## hydrogenated amorphous silicon, with 10% H (modelled as H12Si108), reaction Si-Si + NH3 → Si-NH2 + H-Si of one molecule with one Si-Si bond, at one 2.36 Å bond picked as typical, with the attacked Si bonded to 4 Si, and the leaving Si to 4 Si at angles of 88°, 102° and 111° to the bond
r²SCAN on r²SCAN+rVV10 geometries results
remark: the same calculation in r2SCAN+rVV10 missed its lab check on reaction energies; a learned potential made the glass; other bonds change too; some cells of the glass have a lower form; the search may have missed a lower form
ΔE_r with respect to the isolated gas molecule and the empty glass host (exothermic if < 0): 2.44 eV

## cubic IrAl in Pm-3m, oxygen interstitial migration
r²SCAN+rVV10 + harmonic transition-state theory on rescaled r²SCAN geometries and vibrations results
remark: not checked against measurements; the real crystal is probably full of vacancies, unlike this ideal one; most of the impurity would be trapped at vacancies, so a measured diffusivity would be lower
log10 diffusivity (m²/s, T = 100 °C): -10.0
log10 diffusivity (m²/s, T = 400 °C): -8.7
log10 diffusivity (m²/s, T = 800 °C): -8.0
diffusion E_a (local Arrhenius slope, 400 °C): 0.23 eV
log₁₀ of the diffusivity prefactor in m²/s at 400 °C: -7.0

## interstitial-type H defect near the interface of an orthorhombic Hf0.5Zr0.5O2(100) layer on non-crystalline SiO2, 4.1 Å into the orthorhombic Hf0.5Zr0.5O2 from interface 2, bonded to 1 O at charge +1, bonded to 1 Hf + 2 Zr at charge -1
HSE06 hybrid DFT results
remark: one site in one model; its depth differs with its charge
spin-only total magnetic moment of the supercell, charge state +1: 0.00 μ_B
shortest interatomic distance from the H atom to a bonded neighbour, O, charge state +1: 0.972 Å
IAO charge on the hydrogen atom (q = +1): 0.35 e

## gas-phase encounter complex of HfI4 and HOSiH2OSiH2OH leading to Hf(OSiH2OSiH2OH)I3 and HI, singlet; second reactant: a molecular model of a pair of neighbouring silanols; surface modeled: silica
ωB97X-D3(BJ) results
r(H–I) for the bond made in the reaction: 2.72 Å
Mayer bond order (MBO) of the H–I bond created during the reaction: 0.04

## V_O in amorphous In-Ga-Zn-O (In:Ga:Zn = 5:1:3 at. ratio), 168-atom sample no. 2, Fermi level at the conduction band minimum, against ½O2
HSE06 (relaxed in HSE06) results
remark: a learned potential made the glass; not checked against measurements; the highest saddle's energy is only estimated; corrected for the glass's own relaxation
formation energy of the most stable site plus percolation barrier for migration, charge +2: 2.71 eV

## gaseous TiCl3(NHtBu)
PBE0-D3(BJ) results
molecular dipole moment: 4.00 D
E(HOMO): -7.84 eV
theoretical HOMO-LUMO separation: 4.94 eV
zero-point vibrational correction: 373.1 kJ mol⁻¹
standard molar entropy at 298 K: 481 J/(mol K)
harmonic ν̃ of the most intense IR band: 1238 cm-1

## the CsCl-type RuAl(110) / Si-terminated fluorite CoSi2(111) junction, listed from the bottom up, strained by up to 2.1%, each crystal's close-packed rows turned from the last one's by 9°
r2SCAN meta-GGA results
remark: this method missed its lab check; an idealized interface; it has moments that may be an artifact
W_ad (CoSi2 on RuAl): 3.32 J/m^2

## hexagonal MoC in P-6m2, copper incorporated on the carbon sublattice, rich limits set by the pure elements or spontaneous vacancies, ignoring other compounds
optB86b-vdW on r²SCAN geometries results
remark: not checked against measurements
dissolution energy of Cu from bulk Cu (Mo-rich): 5.01 eV
dissolution energy of Cu from bulk Cu (C-rich): 5.46 eV

## monoclinic ZrO2, oxygen monovacancy complexed with carbon incorporated on the oxygen sublattice, in its lowest form at each charge
HSE06 hybrid DFT results
remark: not checked against measurements
minimum principal component of the elastic dipole tensor for q = 0 (positive = expansive): 2.8 eV
intermediate principal elastic dipole component, charge 0 (sign convention: positive = expansive): 4.5 eV
highest principal component of the elastic dipole tensor, P_max (charge state 0, positive for expansion of the host): 7.5 eV

## SiO2 in a low-density amorphous state, one CO molecule, at one cell's bottleneck, in a ring of 10 Si and 10 O atoms, centred 2.86 Å from the nearest atom of the undisturbed glass, closest contact O to O 2.92 Å
transition-state theory on r²SCAN+rVV10 results
remark: not checked against measurements; the glass is a bond-switching model; uncertain by an order of magnitude or more; a real film may be far more permeable
log₁₀ gas permeability in mol·m/(m²·s·Pa), that cell, dilute limit, 25 °C: -12.1
log₁₀ gas permeability in mol·m/(m²·s·Pa), that cell, dilute limit, 200 °C: -12.8
log₁₀ gas permeability in mol·m/(m²·s·Pa), that cell, dilute limit, 400 °C: -13.1
log₁₀ gas permeability in mol·m/(m²·s·Pa), that cell, dilute limit, 900 °C: -13.3

## C16 CuAl2, scandium incorporated on the copper sublattice
r2SCAN meta-GGA results
remark: not checked against measurements
V_rel: 18.5 Å^3
slope of the defect formation energy versus biaxial strain in the (001) plane (tensile positive): -22 meV/%
dE_f/dε (uniaxial stress ∥ [100], tensile ε > 0): -7 meV/%

## amorphous In2O3, In atom (bonded to 5 O; 3.93 Å from the defect) at interstitial H (charge +1; as a hydroxyl; nearest metals In at 2.4 Å, In at 2.4 Å, In at 2.8 Å, In at 2.9 Å and In at 3.3 Å)
HSE06 on r²SCAN geometries results
remark: such values missed their lab check, which had only other elements; a learned potential made the glass
indium-115 quadrupolar coupling C_Q: 221 MHz

## bare (100)-oriented TiN surface, ordered monolayer of the amine C6H7N (R-NH2 → RNH2*, R = phenyl)
r²SCAN+rVV10 on rev-vdW-DF2 geometries results
remark: this kind of calculation missed its lab check
packing density with the lowest energy per molecule among 3.2, 3.74 and 4.48: 3.20 molecules/nm²

## atomic H adsorbed on Al/Ni-terminated NiAl(110) precovered with 7.5 Al(CH3) per nm², 0.94 nm² cell
rev-vdW-DF2 results
shortest H-Ni distance (adsorbate H, surface Ni): 1.68 Å

## Be substituting for Al at the 180° domain wall on (21-30) in wurtzite AlN, an IDB* with a kink every 2½ cells, whose step moves those kinks, charge -1, one defect per 82 Å² of wall
r²SCAN on r²SCAN+rVV10 geometries results
remark: not checked against measurements
intrinsic domain-wall motion barrier (no defect) for the same wall area: 1.027 eV

## non-crystalline Ga-Zn oxide of metal composition Ga:Zn = 1:5, Zn atom (neighbours O at 1.94, 1.96 and 1.98 Å; nearest metal Ga at 2.80 Å; 1.84 Å from the defect) at an O vacancy (charge +1; the missing O was bonded to 1 Ga and 3 Zn; nearest metals Ga at 1.7 Å, Zn at 1.8 Å, Zn at 2.8 Å, Zn at 2.8 Å and Zn at 3.1 Å)
HSE06 on r²SCAN geometries results
remark: not checked against measurements; a learned potential made the glass; the isotropic part lacks core polarization; this form is never the stable one in HSE06
⁶⁷Zn isotropic hyperfine parameter A_iso: 108 MHz
⁶⁷Zn hyperfine principal value (smallest in magnitude): 96.0 MHz
principal ⁶⁷Zn hyperfine coupling constant of intermediate magnitude: 101 MHz
principal ⁶⁷Zn HFCC (largest in magnitude): 128 MHz

## reduced-density amorphous InGaZnO4 (ρ = 5.53 g cm⁻³), O atom (bonded to 1 In, 1 Ga and 1 Zn; 3.79 Å from the defect) at an O vacancy (charge 0; the missing O was bonded to 1 In, 1 Ga and 1 Zn; nearest metals Zn at 2.2 Å, In at 2.2 Å, Ga at 2.6 Å, Zn at 3.2 Å and Zn at 3.3 Å)
LAK on r²SCAN geometries results
remark: such values missed their lab check; a learned potential made the glass; it may ionize in a larger cell; the sign means little, as η is near 1
¹⁷O quadrupole coupling constant (C_Q): -4.39 MHz

## pristine Cu(111), O atom (in CO; bonded to C) of reacted COS (split into CO (on Cu) and S (on Cu)), coverage 1.14 per nm²
RPBE ΔSCF on r²SCAN+rVV10 geometries results
remark: not checked against measurements; other products may be lower
O 1s XPS chemical shift referenced to O bonded to C in the free COS molecule after addition of the adsorbate-free surface's work function: -4.27 eV

## c-C(CCH)CCCHCH/Ir(211)
r²SCAN+rVV10//rev-vdW-DF2 results
remark: the same calculation in rev-vdW-DF2 missed its lab check
formation energy relative to CH4(g) and H2(g): 8.38 eV

## product complex for the gas-phase protonolysis reaction PtCl2(CO)2 + HCOOH → Pt(HCOO)Cl(CO)2 + HCl, singlet
PBE0-D3(BJ)//ωB97X-D3(BJ) results
remark: not checked against measurements
enthalpy at 298 K with respect to the infinitely separated reactants: 15.9 kJ mol⁻¹

## phosphosilicate glass (PSG) with P:Si = 1:8 (Si32P4O74 model), one Kr atom
rev-vdW-DF2 on r²SCAN+rVV10 geometries results
remark: not checked against measurements; the glass is a bond-switching model; in some cells the gas only turns or shifts at the saddle, or counted from a lower form of the glass
5-cell median of the bottleneck energy on the easiest permeation path through the glass, relative to the permeant in vacuum: 1.58 eV
median diffusion activation energy E_D (5 cells, maximum along the most favourable pathway through the glass, measured from the most stable site): 1.82 eV

## isolated S⁰–Sb⁰ atom pair, lowest electronic state found
scalar-relativistic r²SCAN results
HOMO eigenvalue at an interatomic distance of 1.2 Å: -2.96 eV
HOMO eigenvalue at an interatomic distance of 1.3 Å: -3.05 eV
HOMO eigenvalue at an interatomic distance of 1.4 Å: -3.17 eV
HOMO eigenvalue at an interatomic distance of 1.5 Å: -3.32 eV
HOMO eigenvalue at an interatomic distance of 1.6 Å: -3.51 eV
HOMO eigenvalue at an interatomic distance of 1.8 Å: -3.93 eV

## gaseous RuO2(OH)2⁺, doublet, cation of: dihydroxodioxoruthenium
ωB97X-D3(BJ) results
Hirshfeld partial charge on ruthenium: 1.14 e
lowest Hirshfeld charge of any monatomic O ligand on the Ru centre: -0.11 e
highest Hirshfeld charge on a terminal O atom bonded to the central Ru: -0.10 e
charge on each hydroxyl ligand (Hirshfeld): 0.04 e
Hirshfeld atomic spin population of ruthenium: 0.38
minimum Hirshfeld spin population on a terminal O atom bonded to the central Ru: -0.04

## t-Hf0.25Zr0.75O2:Sr (P42/nmc) with 3.12% Sr on the cation sublattice and 1.56% charge-compensating V_O on the O sublattice, stress-free, one quasi-random Zr24Hf7SrO63 cell
r2SCAN meta-GGA results
remark: not checked against measurements; the tetragonal cell is distorted, and is tetragonal only on average
⟨ε_∞⟩: 4.94